- H at an interstitial site in amorphous Ga-Sn oxide (Ga:Sn = 1:1 at. ratio), avg. over sites: HSE06 (relaxed in HSE06) + transition-state theory with r2SCAN prefactors (remark: a learned potential made the glass; not checked against measurements; only 5 of 12 sites gave a value) log10 of the lowest-barrier hop's rate per second (charge -1, from H on metal to a hydroxyl, at 100 °C) 4.5, log10 of the lowest-barrier hop's rate per second (charge -1, from H on metal to a hydroxyl, at 250 °C) 7.0, log10 of the lowest-barrier hop's rate per second (charge -1, from H on metal to a hydroxyl, at 400 °C) 8.4
- O vacancy occupied by a single H atom in amorphous Ga-Sn-Zn-O (Ga:Sn:Zn = 1:2:4), avg. over sites: r2SCAN + transition-state theory (remark: a learned potential made the glass; not checked against measurements) log10 of the lowest-barrier hop's rate per second (charge +1, from H on metal to a hydroxyl, at 100 °C) -3.6, log10 of the lowest-barrier hop's rate per second (charge +1, from H on metal to a hydroxyl, at 250 °C) 1.2, log10 of the lowest-barrier hop's rate per second (charge +1, from H on metal to a hydroxyl, at 400 °C) 4.0
- interstitial H in amorphous In-Ga-Mg oxide (In:Ga:Mg = 1:1:1), mean over sites: HSE06 (relaxed in HSE06) + transition-state theory with r2SCAN prefactors (remark: a learned potential made the glass; not checked against measurements; in r2SCAN it would probably ionise first at some sites) log10 of the lowest-barrier hop's rate per second (charge -1, H moves among the metals, at 100 °C) 1.7, log10 of the lowest-barrier hop's rate per second (charge -1, H moves among the metals, at 250 °C) 5.0, log10 of the lowest-barrier hop's rate per second (charge -1, H moves among the metals, at 400 °C) 6.8
- H_O in a-InTiO (In:Ti = 5:1), avg. over sites: HISS + transition-state theory with r2SCAN prefactors (remark: a learned potential made the glass; not checked against measurements; in r2SCAN it would probably ionise first at some sites) log10 of the lowest-barrier hop's rate per second (charge +1, H moves among the metals, at 100 °C) -6.2, log10 of the lowest-barrier hop's rate per second (charge +1, H moves among the metals, at 250 °C) -0.6, log10 of the lowest-barrier hop's rate per second (charge +1, H moves among the metals, at 400 °C) 2.4
- O vacancy in amorphous In–Sn–Zn–O with a cation ratio In:Sn:Zn of 3:1:2, avg. over sites: DD-PBE0 + transition-state theory with r2SCAN prefactors (remark: a learned potential made the glass; not checked against measurements) log10 of the lowest-barrier hop's rate per second (charge +2, the vacancy moves, at 100 °C) 4.1
- O_i in a-InGaZnO₄ (quench rate 270 K/ps), avg. over sites: DD-PBE0 + transition-state theory with r2SCAN prefactors (remark: a learned potential made the glass; not checked against measurements; it may sooner change its charge at some sites; a lower hop is often missed) log10 of the lowest-barrier hop's rate per second (charge -2, the spare oxide ion moves on, at 100 °C) 1.9, log10 of the lowest-barrier hop's rate per second (charge -2, the spare oxide ion moves on, at 250 °C) 5.0, log10 of the lowest-barrier hop's rate per second (charge -2, the spare oxide ion moves on, at 400 °C) 6.7
- interstitial H in amorphous In-Ga-Zn oxide (In:Ga:Zn = 2:1:2), mean over sites: DD-PBE0 + transition-state theory with r2SCAN prefactors (remark: a learned potential made the glass; not checked against measurements; leaves out hops that are too fast for the theory, which lowers the mean) log10 of the lowest-barrier hop's rate per second (charge +1, the proton moves to another O, at 400 °C) 7.7
- Cl_O in a-In₂O₃, avg. over sites: HISS + transition-state theory with r2SCAN prefactors (remark: a learned potential made the glass; not checked against measurements; a lower hop is often missed; one hop doesn't show how mobile it is) log10 of the lowest-barrier hop's rate per second (charge +1, Cl moves to another place, at 100 °C) -2.9, log10 of the lowest-barrier hop's rate per second (charge +1, Cl moves to another place, at 250 °C) 1.8, log10 of the lowest-barrier hop's rate per second (charge +1, Cl moves to another place, at 400 °C) 4.4
- Cl on O's site in amorphous Ga-Zn oxide (Ga:Zn = 5:1), mean over sites: r2SCAN + transition-state theory (remark: a learned potential made the glass; not checked against measurements; a lower hop is often missed; one hop doesn't show how mobile it is) log10 of the lowest-barrier hop's rate per second (charge +1, Cl moves to another place, at 100 °C) -9.2, log10 of the lowest-barrier hop's rate per second (charge +1, Cl moves to another place, at 250 °C) -2.8, log10 of the lowest-barrier hop's rate per second (charge +1, Cl moves to another place, at 400 °C) 0.7
- O at an interstitial site in amorphous In-Zn oxide (In:Zn = 5:1 at. ratio), avg. over sites: HSE06 (relaxed in HSE06) + transition-state theory with r2SCAN prefactors (remark: a learned potential made the glass; not checked against measurements; it may sooner change its charge at most sites; a lower hop is often missed) log10 of the lowest-barrier hop's rate per second (charge -2, the spare oxide ion moves on, at 100 °C) 1.4, log10 of the lowest-barrier hop's rate per second (charge -2, the spare oxide ion moves on, at 250 °C) 4.8, log10 of the lowest-barrier hop's rate per second (charge -2, the spare oxide ion moves on, at 400 °C) 6.6
- O at an interstitial site in amorphous In-Zn oxide (In:Zn = 2:1 at. ratio), avg. over sites: r2SCAN + transition-state theory (remark: a learned potential made the glass; not checked against measurements; it may sooner change its charge at most sites; a lower hop is often missed) log10 of the lowest-barrier hop's rate per second (charge -2, the spare oxide ion moves on, at 100 °C) 0.1, log10 of the lowest-barrier hop's rate per second (charge -2, the spare oxide ion moves on, at 250 °C) 3.8, log10 of the lowest-barrier hop's rate per second (charge -2, the spare oxide ion moves on, at 400 °C) 5.8
- H interstitial in amorphous In-Ga-Zn-O (In:Ga:Zn = 4:1:1), avg. over sites: r2SCAN + transition-state theory (remark: a learned potential made the glass; not checked against measurements) log10 of the lowest-barrier hop's rate per second (charge +1, the proton moves to another O, at 100 °C) 6.3, log10 of the lowest-barrier hop's rate per second (charge +1, the proton moves to another O, at 250 °C) 8.2
- interstitial H in amorphous In-Ga oxide (In:Ga = 1:5), mean over sites: DD-PBE0 + transition-state theory with r2SCAN prefactors (remark: a learned potential made the glass; not checked against measurements; leaves out hops that are too fast for the theory, which lowers the mean) log10 of the lowest-barrier hop's rate per second (charge +1, the proton moves to another O, at 100 °C) 3.0
- an O vacancy holding one H in amorphous In-Si-Zn oxide (In:Si:Zn = 3:1:2), mean over sites: r2SCAN + transition-state theory (remark: a learned potential made the glass; not checked against measurements) log10 of the lowest-barrier hop's rate per second (charge +1, from H on metal to a hydroxyl, at 100 °C) 0.4, log10 of the lowest-barrier hop's rate per second (charge +1, from H on metal to a hydroxyl, at 250 °C) 4.1, log10 of the lowest-barrier hop's rate per second (charge +1, from H on metal to a hydroxyl, at 400 °C) 6.2
- O vacancy occupied by a single H atom in amorphous Al-Sn-Zn-O (Al:Sn:Zn = 1:2:4), avg. over sites: r2SCAN + transition-state theory (remark: a learned potential made the glass; not checked against measurements) log10 of the lowest-barrier hop's rate per second (charge +1, H moves among the metals, at 100 °C) -9.2, log10 of the lowest-barrier hop's rate per second (charge +1, H moves among the metals, at 250 °C) -2.8, log10 of the lowest-barrier hop's rate per second (charge +1, H moves among the metals, at 400 °C) 0.7
- fluorine incorporated in place of oxygen in an amorphous oxide of In, Ga and Zn in the atomic ratio 2:3:1, avg. over sites: r2SCAN + transition-state theory (remark: a learned potential made the glass; not checked against measurements; a lower hop is often missed; one hop doesn't show how mobile it is) log10 of the lowest-barrier hop's rate per second (charge +1, F moves to another place, at 100 °C) -7.7, log10 of the lowest-barrier hop's rate per second (charge +1, F moves to another place, at 250 °C) -1.8, log10 of the lowest-barrier hop's rate per second (charge +1, F moves to another place, at 400 °C) 1.5
- interstitial H in amorphous SnO2, mean over sites: HISS + transition-state theory with r2SCAN prefactors (remark: a learned potential made the glass; not checked against measurements; only 4 of 18 sites gave a value; in r2SCAN it would probably ionise first at some sites; a larger cell would probably lower r2SCAN's barrier at some sites) log10 of the lowest-barrier hop's rate per second (charge -1, from H on metal to a hydroxyl, at 100 °C) 2.7, log10 of the lowest-barrier hop's rate per second (charge -1, from H on metal to a hydroxyl, at 250 °C) 5.8, log10 of the lowest-barrier hop's rate per second (charge -1, from H on metal to a hydroxyl, at 400 °C) 7.5
- two H trapped at one O vacancy in amorphous In–Ga–Zn–O with an In:Ga:Zn cation ratio of 4:2:3, avg. over sites: DD-PBE0 + transition-state theory with r2SCAN prefactors (remark: a learned potential made the glass; not checked against measurements; in r2SCAN it would probably ionise first at some sites; leaves out hops that are too fast for the theory, which lowers the mean) log10 of the lowest-barrier hop's rate per second (charge 0, H moves among the metals, at 400 °C) 7.7
- O interstitial in amorphous In-Ga-Zn-O (In:Ga:Zn = 1:1:2), avg. over sites: HSE06 + transition-state theory with r2SCAN prefactors (remark: a learned potential made the glass; not checked against measurements; it may sooner change its charge at most sites; a lower hop is often missed) log10 of the lowest-barrier hop's rate per second (charge 0, the O-O bond passes to another pair of O, at 100 °C) -6.1, log10 of the lowest-barrier hop's rate per second (charge 0, the O-O bond passes to another pair of O, at 250 °C) -0.6, log10 of the lowest-barrier hop's rate per second (charge 0, the O-O bond passes to another pair of O, at 400 °C) 2.5
- missing oxygen atom in amorphous In-La oxide with an In-to-La atomic ratio of 5:1, avg. over sites: DD-PBE0 + transition-state theory with r2SCAN prefactors (remark: a learned potential made the glass; not checked against measurements; leaves out hops that are too fast for the theory, which lowers the mean) log10 of the lowest-barrier hop's rate per second (charge +2, the vacancy moves, at 100 °C) 7.3, log10 of the lowest-barrier hop's rate per second (charge +2, the vacancy moves, at 250 °C) 8.9
- H interstitial in amorphous In-W-Zn-O (In:W:Zn = 3:1:2), avg. over sites: r2SCAN + transition-state theory (remark: a learned potential made the glass; not checked against measurements) log10 of the lowest-barrier hop's rate per second (charge +1, the proton moves to another O, at 100 °C) 4.5, log10 of the lowest-barrier hop's rate per second (charge +1, the proton moves to another O, at 250 °C) 7.0, log10 of the lowest-barrier hop's rate per second (charge +1, the proton moves to another O, at 400 °C) 8.3
- chlorine incorporated in place of oxygen in an amorphous oxide of In, Ga and Zn in the atomic ratio 3:1:1, avg. over sites: HSE06 + transition-state theory with r2SCAN prefactors (remark: a learned potential made the glass; not checked against measurements; a lower hop is often missed; one hop doesn't show how mobile it is) log10 of the lowest-barrier hop's rate per second (charge +1, Cl moves to another place, at 100 °C) -11.1, log10 of the lowest-barrier hop's rate per second (charge +1, Cl moves to another place, at 250 °C) -4.2, log10 of the lowest-barrier hop's rate per second (charge +1, Cl moves to another place, at 400 °C) -0.4
- interstitial H in amorphous In-Ga-Sn oxide (In:Ga:Sn = 1:1:1), mean over sites: DD-PBE0 + transition-state theory with r2SCAN prefactors (remark: a learned potential made the glass; not checked against measurements) log10 of the lowest-barrier hop's rate per second (charge +1, the proton moves to another O, at 100 °C) 2.9, log10 of the lowest-barrier hop's rate per second (charge +1, the proton moves to another O, at 250 °C) 5.8, log10 of the lowest-barrier hop's rate per second (charge +1, the proton moves to another O, at 400 °C) 7.4
- an O vacancy holding one H in amorphous In-Zn oxide (In:Zn = 1:5), mean over sites: HISS + transition-state theory with r2SCAN prefactors (remark: a learned potential made the glass; not checked against measurements) log10 of the lowest-barrier hop's rate per second (charge +1, H moves among the metals, at 250 °C) 0.8